Calculated properties

compound	space group	system	method	result	experimental value
La2Cd6SiGe	Amm2, no. 38	-	GGA-PBEsol	density of states within about 0.2 eV of the Fermi level 0.286 states/eV per atom	-
As4GeS8	F-43m, no. 216	-	r2SCAN meta-GGA	hole mass (harmonic mean over directions) 0.662 m_e; median energy of the optical transitions 3.774 eV	-
NbI5	P-1, no. 2	at 6 gigapascals	rev-vdW-DF2	theoretical band gap 0.2 eV	NbI5 (phase not stated) at ambient pressure: band gap = 1.0 eV
ScAgHfS4	Imma, no. 74	-	GGA-PBEsol	electron effective mass 0.22 electron masses	-